{"compound": "GaN", "space_group": "P6₃mc", "system": "ordered alloy formed by replacing 1 out of every 2 Ga atoms with Sc, WZ structure, P3m1 GaScN₂ cell, charge state q = 0, Sc substituted on whole (0001) planes, tension ∥ [0001], other σ_ij = 0", "method": "r²SCAN", "remark": "not checked against measurements; earlier instabilities weren't tested", "ideal tensile strength (first maximum of the true stress) [GPa]": 27.7, "critical engineering strain ε_c at peak tensile stress [%]": 18.9, "ideal tensile strength change (σ_alloy − σ_host)/σ_host [%]": -19.9}
{"compound": "In-Zn-O in the amorphous phase (In:Zn at. ratio 5:1)", "system": "In atom (bonded to 5 O; to 6 O without the defect; 2.45 Å from the defect) at an O vacancy (charge +2; the missing O was bonded to 4 In and 1 Zn; nearest metals Zn at 2.2 Å, In at 2.5 Å, In at 2.6 Å, In at 2.7 Å and In at 2.8 Å)", "method": "r²SCAN", "remark": "not checked against measurements; a learned potential made the glass; without the cell's charged background, about 0.2 eV higher per unit of positive charge; with the core hole its sign may differ", "initial-state In 1s binding energy relative to the average for indium in the defect-free film [eV]": 0.28, "initial-state chemical shift of the In 1s XPS binding energy from the same atom's defect-free value [eV]": 0.38}
{"compound": "a Si dangling bond (backed by one Ge, one O and one Si) near the interface of HfO2/SiO2 on Si0.5Ge0.5(001) strained to Si", "system": "0.4 Å into the Si0.5Ge0.5 from interface 4, the lower (001) face of Si0.5Ge0.5 against SiO2, total charge +1, reaction: Si-H + H in a bond of the channel → bare Si + H2", "method": "HISS + transition-state theory with a kT/h prefactor", "remark": "one path at one site in one model; the same calculation in HSE06 missed its lab check", "log₁₀ of the forward reaction rate (s⁻¹) including zero-point energy at 125 °C": -3.4, "log₁₀ of the forward reaction rate (s⁻¹) including zero-point energy at 400 °C": 3.5, "base-10 logarithm of the reverse rate constant (s⁻¹) including zero-point energy at 125 °C": 1.4, "base-10 logarithm of the reverse rate constant (s⁻¹) including zero-point energy at 400 °C": 6.3}
{"compound": "Mo", "space_group": "Im3̄m", "system": "brittle cleavage parallel to the (310) crystallographic plane, fracture between adjacent planes of atoms initially 1.00 Å apart", "method": "r²SCAN", "remark": "r2SCAN probably overstates the clean faces' magnetism", "largest local moment μ_max for a cleavage gap opened by 2.6 Å without relaxation [μ_B]": 0.48, "largest local moment μ_max for a cleavage gap opened by 3.6 Å without relaxation [μ_B]": 0.61, "maximum atomic moment m_max in the large-separation limit of rigid cleavage [μ_B]": 0.58}
{"compound": "MoC", "space_group": "P6̄m2", "system": "ruthenium diffusion by exchange with a vacancy, substituting for C, as a complex with a vacant C site", "method": "PBEsol on r²SCAN geometries", "remark": "not checked against measurements; an upper bound; activation energies built on it missed their lab check", "in-plane migration barrier, (001) plane [eV]": 2.98, "upper-bound activation energy for migration in three dimensions [eV]": 4.60, "highest saddle-point energy for solute jumps, relative to the most stable solute–vacancy pair [eV]": 1.09}
{"compound": "CdTe", "space_group": "F-43m", "system": "cleavage on the (111) plane, cut between atomic planes 2.84 Å apart, with Cd outermost on one side and Te on the other", "method": "r²SCAN", "number of broken bonds per unit area [per nm²]": 5.4, "longitudinal elastic constant normal to the plane [GPa]": 67}
{"compound": "amorphous InGaZnO₄ quenched at 270 K/ps", "system": "O atom (bonded to 2 In and 1 Ga; 2.49 Å from the defect) at interstitial H (charge -1; as a hydroxyl; nearest metals Zn at 2.1 Å, Ga at 2.3 Å, Ga at 2.5 Å, In at 2.9 Å and In at 3.2 Å)", "method": "r²SCAN", "remark": "such values missed their lab check; a learned potential made the glass; metals trap two of the electrons, and in HSE06 such forms are almost never as stable as charge +1; includes a lasting rearrangement of the glass", "C_Q (e²qQ/h) of ¹⁷O [MHz]": 5.10, "EFG tensor asymmetry": 0.56}
{"compound": "m-Hf₀.₅Zr₀.₅O₂ (111) slab in vacuum (P21/c, 5 cation layers)", "system": "Hf/Zr in alternate layers, double-sided adsorption, 3 NH₃ per side, cell area 49 Å²", "method": "one-shot HSE06 on r²SCAN+rVV10 orbitals and geometries", "remark": "not checked against measurements", "surface energy γ (mean of both faces, relative to the crystal and free NH3 at 0 K) [J/m2]": 0.50, "total energy referenced to the bulk monoclinic (P21/c) crystal and isolated NH₃ molecules at T = 0 K [meV per cation]": 152.5, "ΔE per adsorbed NH₃ with respect to the clean film (negative when adsorption is favored) [eV]": -0.810}
{"compound": "2×1-reconstructed (100) face of germanium with one hydrogen atom chemisorbed on every dimer atom", "system": "band of the Mo-Cl stretch of Cl bonded to Mo (mixed with the skeletal bend at Mo bonded to Cl, Ge and two O; one mode per cell) at the reacting site after the step Ge-H* + MoO2Cl2 → Ge-MoO2Cl* + HCl, simulation cell of 1.3 nm²", "method": "PBEsol", "remark": "not checked against measurements; the product may have lower forms", "IR intensity per cell with the field normal to the surface [km/mol]": 8.4}
{"compound": "clean C54-TiSi₂(001)", "system": "N atom (bonded to C and N, and to Ti of the surface) of intact adsorbed benzotriazole, adsorption density 0.64 nm⁻²", "method": "r²SCAN on r²SCAN+rVV10 geometries", "remark": "the thin slab distorts; the surface is metastable, as it has a lower form", "ground-state q_Bader(N) [e]": -0.90, "Bader atomic charge q(N) in the core-hole final state, hole charge counted [e]": -0.92, "core-hole-induced increase in the adsorbate's Bader electron count (overestimates CT)": 0.66}
{"compound": "C₂H₂ on the bare NiAl(110) surface", "system": "non-dissociative adsorption, θ = 1.08 nm⁻²", "method": "rev-vdW-DF2", "shortest bond length between an C atom of the adsorbate and an Al atom of the surface [Å]": 2.02}
{"compound": "aqueous cleavage of the Si-H bond of Si(OSiH3)3-H (a cluster model of silicon's native oxide) by water (helped by ethylenediamine)", "system": "associative pathway, 3 additional explicit waters, etchant concentration 1 mol/L", "method": "r²SCAN-D4/SMD//B3LYP-D4", "remark": "this method missed its lab check; the change with temperature is unreliable", "log10 of the per-bond transition state theory rate in s⁻¹ at 80 °C in 1 M etchant": 4.5}
{"compound": "clean Si(001)-2×1, strained by +3.0% in its plane", "system": "reaction AsH3(g) → AsH2* + H* (dissociative adsorption) at the two atoms of one dimer (bare Si and bare Si), 2.51 nm² cell", "method": "transition-state theory on rev-vdW-DF2//r²SCAN+rVV10", "remark": "r2SCAN+rVV10 missed its lab check on barriers", "log10 of the rate constant in s⁻¹ from the adsorbed state at 800 °C": 10.6, "log10 of the rate constant in s⁻¹ from the adsorbed state at 1000 °C": 11.0}
{"compound": "AlN with 8.33% cation-site Lu doping in the layered-hexagonal (h-BN-type) phase, layers held planar", "system": "in-plane lattice fixed to that of wurtzite (0001) at +3% biaxial strain, one Al₄₄Lu₄N₄₈ special quasirandom structure", "method": "r²SCAN+rVV10", "cell volume divided by the number of cation sites [Å³]": 19.80, "lattice parameter ratio c/a": 1.330, "mean in-plane stress (tensile positive) [GPa]": -13.1}
{"compound": "CuAu-I ordered InGaAs₂", "space_group": "P4̄m2", "system": "manganese dopant on a gallium site, ordered phase of the alloy, minimum-energy defect configuration at each q", "method": "DD-r²SCAN", "remark": "not checked against measurements", "lowest principal value of the defect elastic dipole, q = -1, Fermi energy at the valence-band maximum (expansion positive) [eV]": 1.3, "middle principal elastic dipole moment at charge -1, Fermi level at VBM (sign convention: positive expands the crystal) [eV]": 1.3, "largest elastic dipole eigenvalue at charge -1, Fermi energy at the valence-band maximum (positive if the lattice expands) [eV]": 2.7}
{"compound": "gaseous Ti(SiMe3)Cl3", "system": "name: trichloro(trimethylsilyl)titanium", "method": "ωB97X-D3(BJ)", "interatomic distance d(Ti-Si) [Å]": 2.513, "distance between the central Ti atom and a coordinating Cl atom [Å]": 2.186, "angle between two Ti–Cl bonds [degrees]": 119, "angle subtended at Ti by Cl and Si [degrees]": 95}
{"compound": "dissociation of adsorbed SiFCH₃ into adsorbed CH₃ and SiF on Si-terminated hexagonal MoSi₂(101̄1)", "method": "rev-vdW-DF2", "remark": "this method missed its lab check", "forward barrier E_a,fwd, referenced to the adsorbed reactant [eV]": 1.11}
{"compound": "clean W(110) surface", "system": "reaction HfCp(OMe)3 → Hf(OMe)3* + C5H5* (HfCp(OMe)3 = (cyclopentadienyl)trimethoxohafnium), A = 1.13 nm², P = 10 Pa", "method": "transition-state theory on r²SCAN+rVV10", "remark": "this method missed its lab check on sticking probabilities; the product can fall back, so it assumes a further step that takes 1 s; with estimated vibrations", "base-10 logarithm of the per-site net rate in s⁻¹ at 150 °C, assuming no competing reactions": -3.3, "base-10 logarithm of the per-site net rate in s⁻¹ at 250 °C, assuming no competing reactions": -0.1, "base-10 logarithm of the per-site net rate in s⁻¹ at 350 °C, assuming no competing reactions": 1.9, "base-10 logarithm of the per-site net rate in s⁻¹ at 450 °C, assuming no competing reactions": 2.6}
{"compound": "anatase-phase TiO₂ in which cerium replaces 2 of the titanium atoms in 8 formula units", "system": "one special quasirandom structure, unstressed, P1̄, a ≤ b in the ideal anatase setting, single-domain constant-strain response at 0 K", "method": "LDA", "remark": "the same calculation in r2SCAN+rVV10 missed its lab check; the anatase cell is partly reconstructed", "average static dielectric constant": 40.5, "a-axis static dielectric constant": 30.5, "static permittivity ε_b": 63.3, "static ε_r along c": 27.7}
{"compound": "m-phase ZrO₂ (P21/c) with a tin content of 12.5% of all cations", "system": "0 GPa, Zr₂₈Sn₄O₆₄ quasirandom supercell, single configuration", "method": "PBEsol", "remark": "not checked against measurements", "pseudocubic short-axis length [Å]": 5.128, "median of the three pseudocubic lattice parameters [Å]": 5.195, "long-axis lattice parameter of the pseudocubic cell [Å]": 5.313}
{"compound": "amorphous In-Ga-Zn oxide (In:Ga:Zn = 3:1:1)", "system": "O atom (bonded to 3 In and 1 Zn; 2.21 Å from the defect) at an O vacancy (charge +2; the missing O was bonded to 2 In and 2 Zn; nearest metals In at 2.0 Å, Zn at 2.3 Å, Zn at 2.3 Å, In at 3.0 Å and Zn at 3.4 Å)", "method": "HSE06 on r²SCAN geometries", "remark": "such values missed their lab check; a learned potential made the glass; includes a lasting rearrangement of the glass", "C_Q (e²qQ/h) of ¹⁷O [MHz]": -2.36}
{"compound": "dicobalt hexacarbonyl tert-butylacetylene adsorbed on bare α-Al2O3(0001)", "system": "non-dissociative adsorption, θ = 0.73 nm⁻²", "method": "r²SCAN+rVV10", "remark": "not checked against measurements; a bond of the surface opens", "adsorption energy E_ads (negative = exothermic) [eV]": -2.20}
{"compound": "antipolar o-phase of HfO₂ with space group P 2_1/b 2_1/c 2_1/a (Pbca)", "system": "epitaxially strained to the (101) plane of the polar phase at -2% biaxial strain, in its own lowest-energy orientation", "method": "r²SCAN", "remark": "not checked against measurements", "energy difference from the polar Pca2_1 film, E − E_film(Pca2_1) [meV per formula unit]": -25.4}
{"compound": "Ir", "space_group": "Fm-3m", "system": "Re on Ir's site at the 1/2⟨110⟩ 60° dislocation, Burgers vector 1/2⟨110⟩, line along ⟨110⟩, glide plane (111), one defect per 8.1 Å of line", "method": "PBEsol", "remark": "the same calculation in r2SCAN missed its lab check in other metals", "defect–dislocation binding energy, positive for attraction [eV]": 0.15}